Simulation summary

Crystal, System, Method, Remark, Result
reaction [Al(C4H5O6)(H2O)4]²⁺ ⇌ [Al(C4H4O6)(H2O)4]⁺ + H⁺ in aqueous solution, "ligand, in any protonation state: L-tartrate", r2SCAN-D4/SMD//B3LYP-D4 with no outer waters and a literature proton hydration energy, the same calculation in ωB97M-V/SMD missed its lab check; the method's mean absolute error on like measurements is 4.0 log units, pKa at 25 °C -4.9
aqueous-phase reaction Co(C6H4O2)(H2O)4 → Co(C6H4O2)(OH)(H2O)⁻ + 2 H2O + H⁺, "ligand, in any protonation state: catecholate", r2SCAN-D4/SMD//B3LYP-D4 with no outer waters and a literature proton hydration energy, the same calculation in ωB97M-V/SMD missed its lab check; the method's mean absolute error on like measurements is 4.0 log units, pKa at 25 °C 10.4
[Co(C3H4N2)(H2O)5]3+ = [Co(C3H4N2)(OH)(H2O)4]2+ + H+ (aqueous), "ligand, in any protonation state: pyrazole", ωB97M-V/SMD//B3LYP-D4 with 12 explicit outer waters plus a DLPNO-CCSD(T) correction found without them, the same calculation in ωB97M-V/SMD missed its lab check; the method's mean absolute error on like measurements is 1.9 log units, pKa at 25 °C -1.3
aqueous acid–base equilibrium [MoO2(C2H4NO2)(C2H5NO2)(OH)] ⇌ H⁺ + [MoO3(C2H4NO2)(C2H5NO2)]⁻, "ligand, in any protonation state: glycinate", PBE0-D3(BJ)/SMD//B3LYP-D4 with 12 explicit outer waters, the same calculation in ωB97M-V/SMD missed its lab check; the method's mean absolute error on like measurements is 2.2 log units, pKa at 25 °C 0.5
acid–base equilibrium C4H6NO4⁻ ⇌ H⁺ + C4H5NO4²⁻ in aqueous medium, "ligand, in any protonation state: iminodiacetate", r2SCAN-D4/SMD//B3LYP-D4 with no outer waters and a literature proton hydration energy, the same calculation in ωB97M-V/SMD missed its lab check; the method's mean absolute error on like measurements is 3.4 log units, pKa at 25 °C 12.8
aqueous acid–base equilibrium [Ge(C6H4O2)(OH)2(H2O)] ⇌ H⁺ + [Ge(C6H4O2)(OH)3]⁻, "ligand, in any protonation state: catecholate", ωB97M-V/C-PCM//B3LYP-D4 with no outer waters and a literature proton hydration energy, the same calculation in ωB97M-V/SMD missed its lab check, pKa at 25 °C -0.5
acid dissociation [WO2(C2O4)(OH)(H2O)]⁻ ⇌ [WO2(C2O4)(OH)2]²⁻ + H⁺ in aqueous solution, "ligand, in any protonation state: oxalate", ωB97M-V/SMD//B3LYP-D4 with no outer waters and a literature proton hydration energy, this method missed its lab check; the method's mean absolute error on like measurements is 4.1 log units, pKa at 25 °C 3.0; standard Gibbs energy of reaction at 25 °C 17.4 kJ/mol
reaction [Ru(NH3)3(H2O)3]²⁺ ⇌ [Ru(NH3)3(OH)(H2O)2]⁺ + H⁺ in aqueous solution, -, r2SCAN-D4/SMD//B3LYP-D4 with no outer waters and a literature proton hydration energy, the same calculation in ωB97M-V/SMD missed its lab check; the method's mean absolute error on like measurements is 4.0 log units, pKa at 25 °C 13.8
aqueous deprotonation reaction [VOCl(OH)(H2O)3]⁺ → [VO2Cl(H2O)3] + H⁺, -, ωB97M-V/SMD//B3LYP-D4 with no outer waters and a literature proton hydration energy, this method missed its lab check; the method's mean absolute error on like measurements is 4.1 log units, pKa at 25 °C -8.0; standard Gibbs energy of reaction at 25 °C -45.7 kJ/mol
the aqueous equilibrium [Zn(NO3)(H2O)5]⁺ ⇌ [Zn(NO3)(OH)(H2O)3] + H2O + H⁺, "ligand, in any protonation state: nitrate", ωB97M-V/SMD//B3LYP-D4 with 12 explicit outer waters, this method missed its lab check; the method's mean absolute error on like measurements is 1.6 log units, pKa at 25 °C 7.8; standard Gibbs energy of reaction at 25 °C 44.4 kJ/mol
reaction [Ni(NH3)(H2O)5]²⁺ ⇌ [Ni(NH3)(OH)(H2O)4]⁺ + H⁺ in aqueous solution, -, LC-ωPBE-D3(BJ)/SMD//B3LYP-D4 with no outer waters and a literature proton hydration energy, the same calculation in ωB97M-V/SMD missed its lab check; the method's mean absolute error on like measurements is 4.1 log units, pKa at 25 °C 13.7
aqueous acid–base equilibrium [Pd(OH)2(H2O)2] ⇌ H⁺ + [Pd(OH)3(H2O)]⁻, -, ωB97M-V/SMD//B3LYP-D4 with 12 explicit outer waters plus a DLPNO-CCSD(T) correction found without them, the same calculation in ωB97M-V/SMD missed its lab check; the method's mean absolute error on like measurements is 1.9 log units, pKa at 25 °C 9.2
ionization equilibrium C5H11NO2S ⇌ H⁺ + C5H10NO2S⁻ (aqueous), "ligand, in any protonation state: L-methioninate", ωB97M-V/C-PCM//B3LYP-D4 with no outer waters and a literature proton hydration energy, the same calculation in ωB97M-V/SMD missed its lab check, pKa at 25 °C 9.5
acid dissociation [YF4(H2O)3]⁻ ⇌ [YF4(OH)(H2O)2]²⁻ + H⁺ in aqueous solution, -, r2SCAN-D4/SMD//B3LYP-D4 with no outer waters and a literature proton hydration energy, the same calculation in ωB97M-V/SMD missed its lab check; the method's mean absolute error on like measurements is 4.0 log units, pKa at 25 °C 16.0
aqueous acid–base equilibrium [HfF3(OH)(H2O)2] ⇌ H⁺ + [HfF3(OH)2(H2O)]⁻, -, DLPNO-CCSD(T)/CBS//B3LYP-D4 plus ωB97M-V/SMD solvation with no outer waters and a literature proton hydration energy, the same calculation in ωB97M-V/SMD missed its lab check; the method's mean absolute error on like measurements is 4.4 log units, pKa at 25 °C 6.3
aqueous acid–base equilibrium [Ge(C2H3O2)(OH)3(H2O)] ⇌ H⁺ + [Ge(C2H3O2)(OH)4]⁻, "ligand, in any protonation state: acetate", LC-ωPBE-D3(BJ)/SMD//B3LYP-D4 with no outer waters and a literature proton hydration energy, the same calculation in ωB97M-V/SMD missed its lab check; the method's mean absolute error on like measurements is 4.1 log units, pKa at 25 °C 2.3
acid dissociation [Si(C6H6O7)(OH)3]⁻ ⇌ [Si(C6H5O7)(OH)3]²⁻ + H⁺ in aqueous solution, "ligand, in any protonation state: citrate", ωB97M-V/SMD//B3LYP-D4 with 12 explicit outer waters plus a DLPNO-CCSD(T) correction found without them, the same calculation in ωB97M-V/SMD missed its lab check; the method's mean absolute error on like measurements is 1.9 log units, pKa at 25 °C 3.5
aqueous acid–base equilibrium [MnO3(OH)] ⇌ H⁺ + [MnO4]⁻, -, DLPNO-CCSD(T)/CBS//B3LYP-D4 plus ωB97M-V/SMD solvation with no outer waters and a literature proton hydration energy, the same calculation in ωB97M-V/SMD missed its lab check; the method's mean absolute error on like measurements is 4.4 log units; a large T1 diagnostic, pKa at 25 °C -2.0
[Y(NH3)(H2O)7]3+ = [Y(NH3)(OH)(H2O)6]2+ + H+ (aqueous), -, DLPNO-CCSD(T)/CBS//B3LYP-D4 plus ωB97M-V/SMD solvation with no outer waters and a literature proton hydration energy, the same calculation in ωB97M-V/SMD missed its lab check; the method's mean absolute error on like measurements is 4.4 log units, pKa at 25 °C 8.9
acid dissociation [SbF(OH)5]⁻ ⇌ [SbOF(OH)4]²⁻ + H⁺ in aqueous solution, -, ωB97M-V/SMD//B3LYP-D4 with no outer waters and a literature proton hydration energy, this method missed its lab check; the method's mean absolute error on like measurements is 4.1 log units, pKa at 25 °C 19.8; standard Gibbs energy of reaction at 25 °C 113.1 kJ/mol
reaction [TiO(C2H2O4)(H2O)4]²⁺ ⇌ [Ti(C2O4)(OH)(H2O)3]⁺ + H2O + H⁺ in aqueous solution, "ligand, in any protonation state: oxalate", r2SCAN-D4/SMD//B3LYP-D4 with no outer waters and a literature proton hydration energy, the same calculation in ωB97M-V/SMD missed its lab check; the method's mean absolute error on like measurements is 4.0 log units, pKa at 25 °C -13.9
aqueous deprotonation reaction [As(OH)2(H2O)]⁺ → [As(OH)3] + H⁺, -, ωB97M-V/C-PCM//B3LYP-D4 with no outer waters and a literature proton hydration energy, the same calculation in ωB97M-V/SMD missed its lab check, pKa at 25 °C -16.2
aqueous-phase reaction CuF2(H2O)4 → CuF2(OH)(H2O)⁻ + 2 H2O + H⁺, -, LC-ωPBE-D3(BJ)/SMD//B3LYP-D4 with no outer waters and a literature proton hydration energy, the same calculation in ωB97M-V/SMD missed its lab check; the method's mean absolute error on like measurements is 4.1 log units, pKa at 25 °C 8.4
reaction [Fe(C5H7O2)(H2O)4]²⁺ ⇌ [Fe(C5H7O2)(OH)(H2O)3]⁺ + H⁺ in aqueous solution, "ligand, in any protonation state: acetylacetonate", ωB97M-V/C-PCM//B3LYP-D4 with no outer waters and a literature proton hydration energy, the same calculation in ωB97M-V/SMD missed its lab check, pKa at 25 °C -6.9